Simulation summary

According to DFT-r2SCAN, the point defect Be_B in hexagonal NbB2 (space group P6/mmm, hexagonal) has a QTAIM atomic charge q(Be) of 1.42 e, a μ(Be) of 0 Bohr magnetons, a relaxation volume ΔV_rel of 2.2 Å³ and a minimum Be-B distance of 1.86 angstrom.
At the DFT-r2SCAN level, Be diffusion by exchange with a vacancy in orthorhombic TiSi2 (space group Fddd, orthorhombic) (Si-site substitutional–vacancy pair, vacancy also on the Si site, a shortest and c longest axis) shows a QTAIM charge of Be in the ground-state configuration of 0.86 e, a m_Be, lowest-energy state of 0 Bohr magnetons, a relaxation volume Ω_rel of the lowest-energy state of -0.6 Å³, a nearest beryllium-silicon separation in the lowest-energy state of 2.28 angstrom and a nearest beryllium-titanium separation in the lowest-energy state of 2.48 angstrom.
According to DFT-r2SCAN, the point defect Be_Al in hexagonal Ti2AlC (space group P63/mmc, hexagonal) has a QTAIM atomic charge q(Be) of -0.57 e, a μ(Be) of 0 Bohr magnetons, a relaxation volume ΔV_rel of -3.0 Å³, a minimum Be-Ti distance of 2.86 angstrom and a minimum Be-Al distance of 3.00 angstrom.
At the DFT-r2SCAN level, Be diffusion by exchange with a vacancy in cubic OsAl (space group Pm-3m, cubic) (on the Os sublattice, in a pair with one Os vacancy) shows a QTAIM charge of Be in the ground-state configuration of 0.76 e, a m_Be, lowest-energy state of 0 Bohr magnetons, a relaxation volume Ω_rel of the lowest-energy state of -2.4 Å³, a nearest beryllium-aluminum separation in the lowest-energy state of 2.52 angstrom and a nearest beryllium-osmium separation in the lowest-energy state of 2.72 angstrom.
At the DFT-r2SCAN level, Be on Si's site in WSi2 (space group I4/mmm) shows a QTAIM atomic charge q(Be) of 1.49 e, a μ(Be) of 0 Bohr magnetons, a relaxation volume ΔV_rel of -2.7 Å³, a minimum Be-Si distance of 2.46 angstrom and a minimum Be-W distance of 2.62 angstrom.